At the a collision-limit estimate on ωB97M-V//PBE0-D3(BJ) level, the gas-phase reaction [Ag(iPr-fmd)]2 → 2 Ag(iPr-fmd) (iPr-fmd: N,N'-diisopropylformamidinato) (remark: not checked against measurements) shows a log10 of an upper bound on the high-pressure rate constant in s⁻¹ (200 °C) of -16.1, a log10 of an upper bound on the high-pressure rate constant in s⁻¹ (300 °C) of -9.7 and a log10 of an upper bound on the high-pressure rate constant in s⁻¹ (400 °C) of -5.2. At the transition-state theory on HSE06-D3(BJ)//r2SCAN+rVV10 level, Mo(C6H6)2 adsorbed on monoclinic ZrO2(-111), hydroxylated (4.5 bridging OH per nm²) (surface cell area 1.33 nm²) (remark: not checked against measurements; a structure isn't fully relaxed) shows a Arrhenius activation energy of molecular desorption (250 °C) of 0.97 eV, a log10 of the rate constant of molecular desorption in s⁻¹ (150 °C) of 4.8, a log10 of the rate constant of molecular desorption in s⁻¹ (250 °C) of 7.1, a log10 of the rate constant of molecular desorption in s⁻¹ (350 °C) of 8.6 and a log10 of the rate constant of molecular desorption in s⁻¹ (450 °C) of 9.6. According to r2SCAN, a Zn atom (bonded to 5 O; to 4 O without the defect; 2.41 Å from the defect) at interstitial H (charge -1; as a hydroxyl; nearest metals Zn at 2.2 Å, Zn at 2.4 Å, In at 2.8 Å, Ga at 2.9 Å and Zn at 3.1 Å) in glassy InGaZnO4 (remark: not checked against measurements; a learned potential made the glass; metals trap two of the electrons, and in HSE06 such forms are almost never as stable as charge +1; includes a lasting rearrangement of the glass; without the cell's charged background, about 0.2 eV higher per unit of positive charge; with the core hole its sign may differ) has an initial-state Zn 1s binding-energy shift (relative to its element's mean in the defect-free film) of -0.29 eV and an initial-state Zn 1s binding-energy shift (relative to the same atom without the defect) of -0.31 eV. At the PBE0-D3(BJ)/SMD//B3LYP-D4 level, the oxidative attack of HO2⁻ on the Si–Si bond of the SiH2(OH)–SiH2SiH3 cluster model of Si in water (microsolvated by 3 additional H2O, c(etchant) = 1 mol/L, oxidation in multiple steps) (remark: this method missed its lab check; the change with temperature is unreliable) shows a log10 of the Eyring rate per bond in s⁻¹ (80 °C, 1 mol/L of etchant) of 8.1. According to RPBE + dilute-defect thermodynamics with r2SCAN vibrations, a Ti_Si center in Si3Ti5 [P6_3/mcm, no. 193] (remark: not checked against measurements) has a log10 of the equilibrium concentration per lattice site at 400 °C (stoichiometric crystal) of -10.8, a log10 of the equilibrium concentration per lattice site at 400 °C (0.2 at.% excess Si) of -23.9 and a log10 of the equilibrium concentration per lattice site at 400 °C (0.2 at.% excess Ti) of -2.7. According to ωB97M-V/SMD//B3LYP-D4, the seventh transition state in the aqueous cleavage of the Si-N bond of Si(NH2)3-NHSi(CH3)3 (a cluster model of SiCN) by water (helped by H3PO4) (3 further explicit waters, etchant at 1 mol/L, associative path; at this point: Si-N breaks) has a Si-N Wiberg bond order (bond to the leaving group) of 0.15, an intrinsic atomic orbital charge on the central Si of 1.78 e and an intrinsic atomic orbital charge on the leaving N of -0.98 e. At the ωB97M-V//r2SCAN+rVV10 level, trimethylsiloxy-functionalized α-cristobalite SiO2(101) (2.4 OSiMe3 and 2.4 OH per nm²) with adsorbed TiF4 (molecularly adsorbed at 0.61 per nm²) (remark: not checked against measurements; distant slab atoms move, so it may depend on the cell's size; one of several forms of this termination) shows an adsorption energy (negative if bound) of -0.81 eV. According to ωB97X-D3(BJ), gaseous SiF3(OMe)⁺ (doublet, cation of: trifluoro(methoxy)silane) has a Hirshfeld charge on the Si atom of 0.80 e, a Hirshfeld charge on each F atom of -0.12 e, a Hirshfeld charge on the methoxo ligand of 0.56 e, a Hirshfeld spin population on the Si atom of 0.02, a Hirshfeld spin population on each F atom of 0.00 and a Hirshfeld spin population on the methoxo ligand of 0.96. According to CCSD(T)//ωB97X-D3(BJ), the gas-phase ion-pair formation e⁻ + GeMeBr3 → GeBr3⁻ + CH3⁺ + e⁻ (remark: not checked against measurements) has a thermochemical threshold energy at 0 K of 9.20 eV. At the r2SCAN level, N migration by the interstitial mechanism in W [Im-3m] (at the highest saddle for diffusion in three dimensions, N next to 4 W) shows a vibrational energy ħω of N in the fixed host (lower of two modes across the path) of 87 meV and a vibrational energy ħω of N in the fixed host (higher of two modes across the path) of 87 meV. At the r2SCAN+rVV10 level, the reaction Ru(EtCp)(dmpd) → Ru(dmpd)* + EtCp* (Ru(EtCp)(dmpd) = (2,4-dimethylpentadienyl)(ethylcyclopentadienyl)ruthenium) at a full inhibitor layer of acetylacetone (enol) (bound by Hacac → C5H7O2* + ½ H2; 3.4 per nm²) on clean (100)-oriented TiN surface (surface cell area 1.78 nm²) (remark: not checked against measurements; a surface atom is drawn up, over an unknown barrier; from a constrained structure, not a true saddle; its electronic state is in doubt) shows a transition-state energy (relative to the separated reactants) of 4.81 eV, an activation barrier (from the adsorbed state) of 5.41 eV and a shift of the transition-state energy by the inhibitor (inhibited less uninhibited surface, each at its best site) of 4.54 eV. At the harmonic transition-state theory on RPBE//rev-vdW-DF2 level, the reaction PF* → F* + P* on Al/Co-terminated CoAl(110) (remark: the saddle is mainly another motion than the bond's breaking) shows a log10 of the forward rate constant in s⁻¹ (200 °C) of 10.7, a log10 of the forward rate constant in s⁻¹ (300 °C) of 11.0, a log10 of the forward rate constant in s⁻¹ (400 °C) of 11.2 and a log10 of the backward rate constant in s⁻¹ (300 °C, per site at unit coverages) of 8.2. At the TASK level, epsilon1-Cu3Ge (in the setting with a < b) (remark: not checked against measurements) shows a ballistic conductance per area (across the (001) plane) of 0.718 ×10¹⁵ S/m², a ballistic conductance per area (across the (100) plane) of 0.808 ×10¹⁵ S/m², a ballistic conductance per area (across the (010) plane) of 0.811 ×10¹⁵ S/m², a ballistic conductance per area (across the (110) plane) of 0.838 ×10¹⁵ S/m², a ballistic conductance per area (across the (101) plane) of 0.805 ×10¹⁵ S/m² and a ballistic conductance per area (across the (011) plane) of 0.754 ×10¹⁵ S/m². According to rev-vdW-DF2, SiHI2 adsorbed on Si-terminated CoSi2(111) precovered with 16.1 Si per nm² (1.12 nm² cell) (remark: this method missed its lab check on clean surfaces; an adsorbed state may be short-lived) has a change in adsorption energy from the clean surface (positive if weaker) of 0.36 eV. According to r2SCAN with semicore states, an In atom (bonded to 6 O at 2.13 to 2.37 Å) in amorphous In-Ga-Zn-O (In:Ga:Zn = 5:1:3) (quenched structure 1, no defects) (remark: such values missed their lab check, which had only other elements; a learned potential made the glass) has a quadrupole coupling C_Q of ¹¹⁵In of 196 MHz. At the rev-vdW-DF2 on r2SCAN+rVV10 geometries level, Al (single atom) / free-standing pristine 1L 1H-MoTe2 (remark: not checked against measurements; a trap on the path costs more to leave) shows a barrier to pass through the sheet from where it lands of 1.60 eV. At the HSE06 ΔSCF on r2SCAN+rVV10 geometries level, a Cl atom (bonded to 2 Hf of the surface) of reacted SiMe3Cl (split into C3H9Si (on O) and Cl (on Hf)) on bare m-HfO2(001) surface (adsorption density 0.95 nm⁻²) (remark: its lab check passed, but had no case like this; the surface is metastable, as it has a lower form; other products may be lower) shows a core-level Cl 2p3/2 binding energy (from the vacuum level of the adsorbate-free surface, calibrated to one measured line) of 204.36 eV. At the HSE06 on r2SCAN+rVV10 geometries level, monoclinic (P21/c) Hf0.5Zr0.5O2 with La on 6.25% of the cation sites, Sc on 6.25% of the cation sites and compensating vacancies on 3.12% of the O sites (stress-free, one quasi-random Hf14Zr14La2Sc2O62 cell) (remark: not checked against measurements) shows a calculated band gap (counting any defect levels) of 5.49 eV. According to PBE0-D3(BJ), gaseous Al(CH2CHCH2)(C2H5)2 has a dipole moment of 0.54 D, a HOMO energy of -6.53 eV, a calculated HOMO-LUMO gap of 5.86 eV, a zero-point energy of 523.8 kJ/mol and a standard entropy at 298 K of 445 J/(mol K). At the rev-vdW-DF2//r2SCAN+rVV10 level, TiCl4 on OH-terminated hexagonal La2O3(0001) with 10.0 OH per square nanometre (molecularly adsorbed at 0.83 per nm²) (remark: not checked against measurements; one of several forms of this termination; the surface is metastable, as it has a lower form; a bond of the surface opens) shows an adsorption energy (negative if bound) of -3.18 eV. At the ωB97X-D3(BJ) level, gaseous SiHCl3 (name: trichlorosilane (TCS)) shows a zero-point energy of 0.392 eV, a lowest harmonic wavenumber of 175 cm-1 and a highest harmonic wavenumber of 2341 cm-1. At the rev-vdW-DF2 level, atomic H adsorbed on Ir(111) precovered with 1.9 (MeCp) per nm² (supercell area of 1.61 nm²) shows a shortest bond from adsorbate H to surface Ir of 1.60 Å. According to harmonic transition-state theory on optB88-vdW//rev-vdW-DF2, the elementary step SiCl2CH2CHCH2* + * → SiClCH2CHCH2* + Cl* on NiSi2(111) with Si termination (remark: the same calculation in rev-vdW-DF2 missed its lab check on barriers) has a log10 of the forward rate constant in s⁻¹ (200 °C) of 4.8, a log10 of the forward rate constant in s⁻¹ (300 °C) of 6.1, a log10 of the forward rate constant in s⁻¹ (400 °C) of 7.1 and a log10 of the backward rate constant in s⁻¹ (300 °C, per site at unit coverages) of 5.1. According to ωB97M-V//ωB97X-D3(BJ), the gas-phase dissociation Ti(MeCp)Cl3⁻ → Ti(MeCp)Cl2 + Cl⁻ (remark: not checked against measurements) has a dissociation energy at 0 K of 2.20 eV.